{"formula": "hydroxylated hexagonal La2O3(0001), with 10.0 OH per nm²", "case": "surface O atom (bonded to 5 La; 3.3 Å below the adsorbate-free surface's top heavy atom) beside reacted XeF2 (split into Xe (with no bond to the surface) and 2 × F (on La)), coverage 0.83 per nm²", "xc": "PBEsol ΔSCF on r2SCAN+rVV10 geometries", "remark": "its lab check passed, but had no case like this; one of several forms of this termination; the surface is metastable, as it has a lower form; the substrate's O line converged slowly; other products may be lower; a little less sure, as it converged slowly", "core-level O 1s binding-energy shift (relative to the substrate's own line) [eV]": -0.27}
{"formula": "amorphous InGaZnO4", "case": "O atom (of those within 4 Å) whose 1s level changes most at interstitial H (charge -1)", "xc": "r2SCAN ΔSCF", "remark": "not checked against measurements; a learned potential made the glass; without the cell's charged background, about 0.2 eV higher per unit of positive charge; some sites aren't minima in HSE06; some sites include a lasting rearrangement of the glass; most sites probably have a lower form", "core-level O 1s binding-energy shift (relative to its element's mean in the defect-free film, mean over the 4 sites where it's bonded to 1 In and 2 Ga) [eV]": 0.29, "core-level O 1s binding-energy shift (relative to its element's mean in the defect-free film, mean over the 5 sites where it's bonded to 1 In, 1 Ga and 1 Zn) [eV]": -0.35}